DFT results

r2SCAN meta-GGA gives TiZnAg2S2Te2 (space group Fmm2) a frequency of the lowest Γ-point optical mode (negative values denote imaginary frequencies) of 35.18 cm-1.
MACE-MPA-0 (machine-learned potential) gives Rh5Ni (space group P4/mmm) (+1% uniaxial strain along [001]) a frequency of the lowest Γ-point optical mode (negative values denote imaginary frequencies) of 92.30 cm-1.
r²SCAN+D3(BJ) predicts that AlAsGeSe (space group P3m1) (on the lattice of AlAsSiSe) has a frequency of the lowest Γ-point optical mode (negative values denote imaginary frequencies) of 61.91 cm-1.
DFT (PBEsol) gives RbZn2BO3Cl2 (space group R32) a frequency of the lowest Γ-point optical mode (negative values denote imaginary frequencies) of 39.05 cm-1, a one-third of the trace of the high-frequency dielectric tensor of 2.539, a direction-averaged n(0) of 1.593 and a birefringence (ne − no) of -0.008.
CHGNet 0.3.0+D3(BJ) (machine-learned potential) gives W3MoS5Se3 (space group P3m1) (+1.6% uniaxial strain along [11-20]) a frequency of the lowest Γ-point optical mode (negative values denote imaginary frequencies) of 11.74 cm-1.
PET-MAD-S 1.6 (machine-learned potential) gives Cs2PbCl4Br2 (space group I4/mmm) (on the lattice of Cs2GeCl4Br2) a frequency of the lowest Γ-point optical mode (negative values denote imaginary frequencies) of 41.49 cm-1.
r2SCAN meta-GGA gives famatinite (Cu3SbS4) (+2% strain applied along the [100] axis) a frequency of the lowest Γ-point optical mode (negative values denote imaginary frequencies) of 71.49 cm-1.
HSE06 hybrid DFT predicts that the Hf-Nb-Cr compound HfNbCr4 (space group F-43m) has a frequency of the lowest Γ-point optical mode (negative values denote imaginary frequencies) of 180.7 cm-1.